## InGa4AlP6 (R3), -2% biaxial strain in the (0001) plane
GGA-PBEsol results
out-of-plane strain normal to (0001): 0.932 %

## PtBi2 (P31m, trigonal), under biaxial strain of -3% in the (0001) plane
GGA-PBE results
out-of-plane strain normal to (0001): 4.038 %

## GaAlN2 (P3m1, trigonal), under biaxial strain of +2% in the (0001) plane
GGA-PBE results
out-of-plane strain normal to (0001): -0.995 %

## 2H-SnS2, under biaxial strain of +1% in the (0001) plane
PBE+D3(BJ) results
out-of-plane strain normal to (0001): -0.947 %

## hexagonal BN, under biaxial strain of +3% in the (0001) plane
r2SCAN+rVV10 results
out-of-plane strain normal to (0001): 0.631 %

## CdTiPAs (R3m), -2% biaxial strain in the (0001) plane
GGA-PBEsol results
out-of-plane strain normal to (0001): 3.060 %

## 413 MAX phase Ti4AlN3, under biaxial strain of +2% in the (0001) plane
GGA-PBEsol results
out-of-plane strain normal to (0001): -1.114 %

## Zn3InAlO6 (R3m, rhombohedral), under biaxial strain of +2% in the (0001) plane
GGA-PBE results
out-of-plane strain normal to (0001): -1.645 %

## 2H-WTe2 (P63/mmc), +1.5% biaxial strain in the (0001) plane
rev-vdW-DF2 results
out-of-plane strain normal to (0001): -0.753 %

## W2Se3Te (P3m1), +2% biaxial strain in the (0001) plane
PBE+D3(BJ) results
out-of-plane strain normal to (0001): -0.782 %

## 1T-PtSe2 (P-3m1, trigonal), under biaxial strain of -4.5% in the (0001) plane
PBE+D3(BJ) results
out-of-plane strain normal to (0001): 7.692 %

## Hf5S2Se8 (P-3m1, trigonal), under biaxial strain of +1.5% in the (0001) plane
PBE+D3(BJ) results
out-of-plane strain normal to (0001): -0.614 %